First-principles data

DFT (r2SCAN) gives a nearest-neighbor Cd_{Ga}–V_{P} pair in GaP (lowest-energy structure taken separately for each charge) (remark: not checked against measurements) a V_rel (q = -1, EF = VBM) of -12.6 Å^3, a V_rel (q = -1, EF = CBM) of -9.5 Å^3, a lowest (most negative or least positive) strain derivative of the formation energy among defect orientations, (001) biaxial tension, charge state -1, Fermi level at the valence band maximum of 59 meV/%, an upper bound over defect orientations of the formation energy change per unit tensile biaxial strain in the (001) plane, charge -1, Fermi level at VBM of 120 meV/%, a lowest slope of formation energy vs. tensile strain among defect orientations, uniaxial stress along [110], charge -1, Fermi level at the valence band maximum of -14 meV/% and a formation energy change per unit tensile strain under [110] uniaxial stress, highest value over orientations, q = -1, EF at the valence band maximum of 72 meV/%. DFT (r2SCAN) gives P42/nmc tetragonal HfO2 containing 9.38% yttrium and 9.38% vanadium on the metal sites (cell and ions relaxed to zero stress, single Hf26Y3V3O64 SQS cell) (remark: the same calculation in r2SCAN+rVV10 missed its lab check; the tetragonal cell is distorted, and is tetragonal only on average; the cell is held, and may deform if free) a direction-averaged clamped-strain static permittivity of 38.0, a minimum principal static dielectric constant (clamped, constant strain) of 23.6, an intermediate principal static dielectric constant at constant strain of 42.1 and a largest principal low-frequency dielectric constant, clamped (fixed strain) of 48.4. DFT (r2SCAN) predicts that a Ga atom (bonded to 5 O; to 4 O without the defect; 3.68 Å from the defect) at an O vacancy (charge +2; the missing O was bonded to 2 Ga and 1 Zn; nearest metals Ga at 1.9 Å, Ga at 2.1 Å, Zn at 2.5 Å, Ga at 3.4 Å and Ga at 3.5 Å) in a-GaZnO (Ga:Zn = 2:1) (remark: such values missed their lab check; a learned potential made the glass; the sign means little, as η is near 1) has a ⁷¹Ga QCC (C_Q) of 17.0 MHz and a η (EFG) of 0.99. r²SCAN+rVV10 predicts that a shorted capacitor of tetragonal (P42/nmc) Hf0.5Zr0.5O2 (100) between N-ended TiN(111) electrodes (8 cation planes thick, ordered alloy, clamped to the polar phase's lattice, pseudocubic indices, fourfold axis in the plane along the polar phase's long axis, rock-salt TiN strained to fit the film, abrupt single-domain model, planes counted from an interface, mean of both sides) (remark: not checked against measurements; the film didn't stay uniform, so its phase and any polarization are only the starting ones; an electrode reconstructed) has a PDOS of cation plane 1 at the Fermi level of 0.0094 per eV per cation, a PDOS of cation plane 2 at the Fermi level of 6.4e-05 per eV per cation, a PDOS of cation plane 3 at the Fermi level of 4.4e-06 per eV per cation and a PDOS of cation plane 4 at the Fermi level of 4e-07 per eV per cation. LAK on r²SCAN geometries gives a Zn atom (neighbours O at 1.88, 1.89 and 1.94 Å; nearest metal Zn at 2.80 Å; 2.35 Å from the defect) at an O vacancy (charge +2; the missing O was bonded to 1 Ga and 3 Zn; nearest metals Zn at 1.8 Å, Zn at 2.1 Å, Zn at 2.3 Å, Ga at 2.5 Å and Zn at 3.2 Å) in a-GaZnO (Ga:Zn = 1:5) (remark: such values missed their lab check; a learned potential made the glass) a ⁶⁷Zn quadrupole coupling C_Q (eQV_zz/h) of 53.9 MHz and a η (EFG) of 0.33. rev-vdW-DF2 gives the reaction TiCpCl3* → Ti(cyclo[CCHCHCHCH])Cl3* + H* on Al-terminated Al3Ti(110) precovered with 17.1 Al per nm² (1.4 nm² of surface per periodic cell) (remark: this method missed its lab check on clean surfaces' barriers; the surface itself rearranges; the barrier may be too low, as DFT didn't follow the whole path; DFT didn't follow the whole path) an energy of the activated complex relative to the reactant in the gas phase of 0.05 eV and a ΔΔE_TS (covered − clean, each vs. gas phase) of -0.03 eV. HSE06 (partly with r²SCAN force constants) + T-matrix and Boltzmann transport gives interstitial Fe in MgO (space group Fm-3m) (charge +3, 5 unpaired electrons, no free-carrier scattering, 1e20 defects/cm³) (remark: the same calculation in r2SCAN missed its lab check on dopants that give free carriers; the defect's scattering is probably a little low; leaves out scattering by the defect's spin or reorientation) an average phonon-defect scattering rate at 2 THz due to force-constant changes only of 500 ns⁻¹, an average phonon-defect scattering rate at 3 THz due to force-constant changes only of 650 ns⁻¹, an average phonon-defect scattering rate at 4 THz due to force-constant changes only of 650 ns⁻¹, an average phonon-defect scattering rate at 6 THz due to force-constant changes only of 300 ns⁻¹, an average phonon-defect scattering rate at 8 THz due to force-constant changes only of 280 ns⁻¹ and an average phonon-defect scattering rate at 12 THz due to force-constant changes only of 350 ns⁻¹. RPBE on rescaled r²SCAN geometries predicts that N_{i} in orthorhombic Si2Ti (space group Cmcm, no. 63) (most favorable position, N surrounded by 3 Si and 2 Ti atoms, with respect to N in gaseous N2) (remark: not checked against measurements) has an energy of solution ΔE_sol (ZPE not included) of 1.47 eV and an energy of solution corrected for zero-point vibrations using r2SCAN frequencies of 1.51 eV.